DFT-r2SCAN gives a free-standing 0.46 nm diameter [0001] nanowire of Os in P63/mmc (5 atoms per repeat, 300 K, current along the wire) (remark: not checked against measurements; the relaxation wasn't fully converged; magnetic here, unlike the bulk, perhaps spuriously; functionals differ widely on its moments; a lower magnetic state may have been missed) a G_ball (ΔE_F = -0.2 eV) of 4.56 G₀, a G_ball (ΔE_F = -0.1 eV) of 4.03 G₀, a G_ball (ΔE_F = +0.1 eV) of 3.70 G₀ and a G_ball (ΔE_F = +0.2 eV) of 2.99 G₀.
DFT-r2SCAN gives an unsupported Ø 1.58 nm nanowire with [100] axial orientation, made of AlPt in #198 (wire stoichiometry Al33Pt33, 66 atoms in the 1D unit cell, temperature 300 K, axial current flow) (remark: not checked against measurements; the k-mesh may miscount a channel) a G_ball (ΔE_F = -0.2 eV) of 4.20 G₀, a G_ball (ΔE_F = -0.1 eV) of 4.33 G₀, a G_ball (ΔE_F = +0.1 eV) of 3.21 G₀ and a G_ball (ΔE_F = +0.2 eV) of 4.10 G₀.
DFT-r2SCAN gives a free-standing 1.64 nm diameter [100] nanowire of CoSi2 in Fm-3m (90 atoms per repeat, as Co30Si60, 300 K, current along the wire) (remark: not checked against measurements; partly reconstructed from the ideal cut; the k-mesh may miscount a channel) a G_ball (ΔE_F = -0.2 eV) of 10.6 G₀, a G_ball (ΔE_F = -0.1 eV) of 9.03 G₀, a G_ball (ΔE_F = +0.1 eV) of 9.09 G₀ and a G_ball (ΔE_F = +0.2 eV) of 7.05 G₀.
PBEsol + non-self-consistent spin-orbit coupling on rescaled r2SCAN geometries predicts that a free-standing 0.56 nm diameter [111] nanowire of Au in Fm-3m (10 atoms per repeat, 300 K, current along the wire) (remark: not checked against measurements; partly reconstructed from the ideal cut) has a G_ball (ΔE_F = -0.2 eV) of 2.93 G₀, a G_ball (ΔE_F = -0.1 eV) of 3.00 G₀, a G_ball (ΔE_F = +0.1 eV) of 2.97 G₀ and a G_ball (ΔE_F = +0.2 eV) of 2.62 G₀.
PBEsol + non-self-consistent spin-orbit coupling on rescaled r2SCAN geometries predicts that an unsupported Ø 0.45 nm nanowire with [10-10] axial orientation, made of niobium disilicide (NbSi2) in #180 (wire stoichiometry Nb3Si6, 9 atoms in the 1D unit cell, temperature 300 K, axial current flow) (remark: not checked against measurements; partly reconstructed from the ideal cut; very sensitive to the Fermi level) has a ballistic conductance of 1.49 G₀, a Sharvin conductance per unit area of 0.735 ×10¹⁵ S/m², a per-area ballistic conductance ratio (G/A)/(G/A)_bulk of 2.11 and a σ/σ_bulk (same constant τ) of 3.20.
RPBE on rescaled r2SCAN geometries predicts that an unsupported Ø 1.35 nm nanowire with [001] axial orientation, made of copper dialuminide (CuAl2) in #140 (wire stoichiometry Al32Cu16, 48 atoms in the 1D unit cell, temperature 300 K, axial current flow) (remark: not checked against measurements; partly reconstructed from the ideal cut) has a G_ball (ΔE_F = -0.2 eV) of 7.19 G₀, a G_ball (ΔE_F = -0.1 eV) of 7.72 G₀, a G_ball (ΔE_F = +0.1 eV) of 8.37 G₀ and a G_ball (ΔE_F = +0.2 eV) of 7.08 G₀.
RPBE on rescaled r2SCAN geometries gives an unsupported Ø 0.42 nm nanowire with [110] axial orientation, made of niobium monophosphide (NbP) in #109 (wire stoichiometry Nb2P2, 4 atoms in the 1D unit cell, temperature 300 K, axial current flow) (remark: not checked against measurements; the relaxation wasn't fully converged) a ballistic conductance of 1.68 G₀, a Sharvin conductance per unit area of 0.946 ×10¹⁵ S/m², a per-area ballistic conductance ratio (G/A)/(G/A)_bulk of 13.8, a σ/σ_bulk (same constant τ) of 23.5 and a majority-spin fraction of the ballistic conductance of 60 %.
RPBE on rescaled r2SCAN geometries gives an unsupported Ø 0.97 nm nanowire with [110] axial orientation, made of iridium (Ir) in #225 (14 atoms per unit cell, T = 300 K, transport along the wire axis) (remark: not checked against measurements; functionals differ widely on its moments) a G_ball (ΔE_F = -0.2 eV) of 16.2 G₀, a G_ball (ΔE_F = -0.1 eV) of 17.8 G₀, a G_ball (ΔE_F = +0.1 eV) of 17.4 G₀ and a G_ball (ΔE_F = +0.2 eV) of 15.8 G₀.
PBEsol + non-self-consistent spin-orbit coupling on rescaled r2SCAN geometries predicts that an unsupported Ø 1.06 nm nanowire with [100] axial orientation, made of rhodium monosilicide (RhSi) in #198 (wire stoichiometry Rh16Si16, 32 atoms in the 1D unit cell, temperature 300 K, axial current flow) (remark: not checked against measurements) has a ballistic conductance of 2.89 G₀, a Sharvin conductance per unit area of 0.256 ×10¹⁵ S/m², a per-area ballistic conductance ratio (G/A)/(G/A)_bulk of 2.68 and a σ/σ_bulk (same constant τ) of 1.98.
DFT-PBEsol predicts that an unsupported Ø 0.64 nm nanowire with [111] axial orientation, made of cobalt monoaluminide (CoAl) in #221 (wire stoichiometry Al7Co7, 14 atoms in the 1D unit cell, temperature 300 K, axial current flow) (remark: not checked against measurements; a lower magnetic state may have been missed) has a G_ball (ΔE_F = -0.2 eV) of 3.49 G₀, a G_ball (ΔE_F = -0.1 eV) of 3.34 G₀, a G_ball (ΔE_F = +0.1 eV) of 3.89 G₀ and a G_ball (ΔE_F = +0.2 eV) of 4.07 G₀.
DFT-r2SCAN predicts that an unsupported Ø 0.81 nm nanowire with [100] axial orientation, made of niobium monoarsenide (NbAs) in #109 (wire stoichiometry Nb5As5, 10 atoms in the 1D unit cell, temperature 300 K, axial current flow) (remark: not checked against measurements; very sensitive to the Fermi level) has a ballistic conductance of 2.28 G₀, a Sharvin conductance per unit area of 0.346 ×10¹⁵ S/m², a per-area ballistic conductance ratio (G/A)/(G/A)_bulk of 6.85 and a σ/σ_bulk (same constant τ) of 7.21.
RPBE on rescaled r2SCAN geometries gives an unsupported Ø 1 nm nanowire with [110] axial orientation, made of aluminium (Al) in #225 (14 atoms per unit cell, T = 300 K, transport along the wire axis) (remark: not checked against measurements) a ballistic conductance of 15.9 G₀, a Sharvin conductance per unit area of 1.51 ×10¹⁵ S/m², a per-area ballistic conductance ratio (G/A)/(G/A)_bulk of 1.05 and a σ/σ_bulk (same constant τ) of 0.925.
DFT-r2SCAN predicts that an unsupported Ø 1.54 nm nanowire with [2-1-10] axial orientation, made of tungsten monocarbide (WC) in #187 (wire stoichiometry W26C26, 52 atoms in the 1D unit cell, temperature 300 K, axial current flow) (remark: not checked against measurements; magnetic here, unlike the bulk, perhaps spuriously; functionals differ widely on its moments; its moments gain little, and may vanish with more k-points; the k-mesh may miscount a channel) has a G_ball (ΔE_F = -0.2 eV) of 11.7 G₀, a G_ball (ΔE_F = -0.1 eV) of 11.3 G₀, a G_ball (ΔE_F = +0.1 eV) of 11.4 G₀ and a G_ball (ΔE_F = +0.2 eV) of 11.4 G₀.
PBEsol + non-self-consistent spin-orbit coupling on rescaled r2SCAN geometries gives an unsupported Ø 0.95 nm nanowire with [110] axial orientation, made of tantalum monoarsenide (TaAs) in #109 (wire stoichiometry Ta10As10, 20 atoms in the 1D unit cell, temperature 300 K, axial current flow) (remark: not checked against measurements; partly reconstructed from the ideal cut) a G_ball (ΔE_F = -0.2 eV) of 1.95 G₀, a G_ball (ΔE_F = -0.1 eV) of 1.75 G₀, a G_ball (ΔE_F = +0.1 eV) of 1.89 G₀ and a G_ball (ΔE_F = +0.2 eV) of 1.97 G₀.
RPBE on rescaled PBEsol geometries gives an unsupported Ø 1.26 nm nanowire with [110] axial orientation, made of platinum (Pt) in #225 (23 atoms per unit cell, T = 300 K, transport along the wire axis) (remark: not checked against measurements) a ballistic conductance of 22.1 G₀, a Sharvin conductance per unit area of 1.32 ×10¹⁵ S/m², a per-area ballistic conductance ratio (G/A)/(G/A)_bulk of 0.657 and a σ/σ_bulk (same constant τ) of 0.509.
PBEsol on rescaled r2SCAN geometries predicts that an unsupported Ø 1.71 nm nanowire with [110] axial orientation, made of molybdenum (Mo) in #229 (65 atoms per unit cell, T = 300 K, transport along the wire axis) (remark: not checked against measurements; the k-mesh may miscount a channel) has a ballistic conductance of 13.0 G₀, a Sharvin conductance per unit area of 0.447 ×10¹⁵ S/m², a per-area ballistic conductance ratio (G/A)/(G/A)_bulk of 0.362 and a σ/σ_bulk (same constant τ) of 0.116.